Simulation summary

DFT-r2SCAN run on Co2Nb2Y (space group I4/mmm, tetragonal) finished: elastic modulus c11 = 224 GPa, elastic modulus c12 = 124 GPa, elastic modulus c13 = 104 GPa, elastic modulus c33 = 164 GPa, elastic modulus c44 = 53.7 GPa, elastic modulus c66 = 77.1 GPa
DFT-r2SCAN run on La2NiPt4Si3 (space group P-4m2, tetragonal) finished: elastic modulus c11 = 207 GPa, elastic modulus c12 = 101 GPa, elastic modulus c13 = 138 GPa, elastic modulus c33 = 213 GPa, elastic modulus c44 = 54.3 GPa, elastic modulus c66 = 15.1 GPa
DFT-r2SCAN run on Sr2Mg5Ag5 (space group Pmmm) finished: elastic modulus c44 = 19.2 GPa, elastic modulus c55 = 27.9 GPa, elastic modulus c66 = 23.6 GPa
DFT-r2SCAN run on Fe9Hf2Zr (space group R-3m, rhombohedral) finished: elastic modulus c11 = 291 GPa, elastic modulus c12 = 96.3 GPa, elastic modulus c13 = 90.0 GPa, elastic modulus c33 = 304 GPa, elastic modulus c44 = 82.9 GPa, elastic modulus c14 = 10.0 GPa
DFT-r2SCAN run on CuO5Se (space group P2_12_12_1, orthorhombic) finished: elastic modulus c44 = 21.3 GPa, elastic modulus c55 = 10.1 GPa, elastic modulus c66 = 9.8 GPa
r²SCAN+rVV10 run on C12H16Cl4N2O6Pd (space group P-1, triclinic) finished: elastic modulus c44 = 4.8 GPa, elastic modulus c55 = 10.9 GPa, elastic modulus c66 = 10.5 GPa, elastic modulus c14 = -6.0 GPa, elastic modulus c15 = 18.9 GPa, elastic modulus c16 = -18.0 GPa
r²SCAN+rVV10 run on BaSb2Zn2 (space group Pnma, orthorhombic) finished: elastic modulus c44 = 26.2 GPa, elastic modulus c55 = 21.3 GPa, elastic modulus c66 = 26.6 GPa
DFT-r2SCAN run on PtS2 (space group Fd-3m, cubic) finished: elastic modulus c11 = 86.4 GPa, elastic modulus c12 = 46.4 GPa, elastic modulus c44 = 40.7 GPa
r²SCAN+U run on Na2Ti3Cl8 (space group C2/m) finished: elastic modulus c11 = 41.0 GPa, elastic modulus c12 = 16.6 GPa, elastic modulus c13 = 14.9 GPa, elastic modulus c22 = 43.0 GPa, elastic modulus c23 = 14.9 GPa, elastic modulus c33 = 45.7 GPa
DFT-r2SCAN run on HfNbSi2 (space group Pmc2_1, orthorhombic) finished: elastic modulus c44 = 96.8 GPa, elastic modulus c55 = 144 GPa, elastic modulus c66 = 102 GPa
DFT-r2SCAN run on Bi4O11Ta2 (space group P-1, triclinic) finished: elastic modulus c45 = -1.1 GPa, elastic modulus c46 = -6.9 GPa, elastic modulus c56 = 1.1 GPa
DFT-r2SCAN run on CoMgRhSn (space group F-43m, cubic) finished: elastic modulus c11 = 195 GPa, elastic modulus c12 = 103 GPa, elastic modulus c44 = 94.6 GPa
DFT-r2SCAN run on Cr2Se4Zr (space group C2/m, monoclinic) finished: elastic modulus c11 = 150 GPa, elastic modulus c12 = 44.2 GPa, elastic modulus c13 = 37.7 GPa, elastic modulus c22 = 119 GPa, elastic modulus c23 = 42.1 GPa, elastic modulus c33 = 110 GPa
r²SCAN+U run on MnO2Rb (space group P-1, triclinic) finished: elastic modulus c44 = 18.8 GPa, elastic modulus c55 = 11.4 GPa, elastic modulus c66 = 19.3 GPa, elastic modulus c14 = -3.2 GPa, elastic modulus c15 = -1.4 GPa, elastic modulus c16 = -1.8 GPa
r²SCAN+rVV10 run on C10H8CdCl2I2N2 (space group P2_1/c, monoclinic) finished: elastic modulus c11 = 19.5 GPa, elastic modulus c12 = 6.5 GPa, elastic modulus c13 = 7.5 GPa, elastic modulus c22 = 22.0 GPa, elastic modulus c23 = 14.0 GPa, elastic modulus c33 = 11.4 GPa
r²SCAN+U run on CuMn2V3(PO4)6 (space group P1) finished: elastic modulus c24 = 16.5 GPa, elastic modulus c25 = 7.0 GPa, elastic modulus c26 = 12.8 GPa, elastic modulus c34 = 0.6 GPa, elastic modulus c35 = -15.5 GPa, elastic modulus c36 = -3.1 GPa
DFT-r2SCAN run on MgNY3 (space group Pmmm, orthorhombic) finished: elastic modulus c11 = 131 GPa, elastic modulus c12 = 43.5 GPa, elastic modulus c13 = 9.0 GPa, elastic modulus c22 = 137 GPa, elastic modulus c23 = 33.3 GPa, elastic modulus c33 = 118 GPa
DFT-r2SCAN run on HfPt6Zn (space group P4/mmm, tetragonal) finished: elastic modulus c11 = 335 GPa, elastic modulus c12 = 190 GPa, elastic modulus c13 = 198 GPa, elastic modulus c33 = 329 GPa, elastic modulus c44 = 114 GPa, elastic modulus c66 = 108 GPa
DFT-r2SCAN run on Au5Pd6Sb (space group Immm, orthorhombic) finished: elastic modulus c44 = 78.3 GPa, elastic modulus c55 = 32.4 GPa, elastic modulus c66 = 59.2 GPa
DFT-r2SCAN run on GaPd3Sr2Zn4 (space group P-4m2, tetragonal) finished: elastic modulus c11 = 108 GPa, elastic modulus c12 = 38.3 GPa, elastic modulus c13 = 72.8 GPa, elastic modulus c33 = 97.0 GPa, elastic modulus c44 = 24.8 GPa, elastic modulus c66 = 11.9 GPa
DFT-r2SCAN run on BaCuS2ScSe (space group Cmcm, orthorhombic) finished: elastic modulus c44 = 1.2 GPa, elastic modulus c55 = 34.8 GPa, elastic modulus c66 = 46.9 GPa
r²SCAN+rVV10 run on AsClF8 (space group C2/c, monoclinic) finished: elastic modulus c11 = 24.7 GPa, elastic modulus c12 = 4.8 GPa, elastic modulus c13 = 15.6 GPa, elastic modulus c22 = 29.8 GPa, elastic modulus c23 = 7.5 GPa, elastic modulus c33 = 21.6 GPa
DFT-r2SCAN run on Ba2InPt6Si (space group C2/m, monoclinic) finished: elastic modulus c11 = 137 GPa, elastic modulus c12 = 81.5 GPa, elastic modulus c13 = 77.1 GPa, elastic modulus c22 = 156 GPa, elastic modulus c23 = 76.6 GPa, elastic modulus c33 = 140 GPa
DFT-r2SCAN run on B4RuW (space group P-6m2, hexagonal) finished: elastic modulus c11 = 531 GPa, elastic modulus c12 = 199 GPa, elastic modulus c13 = 120 GPa, elastic modulus c33 = 947 GPa, elastic modulus c44 = 237 GPa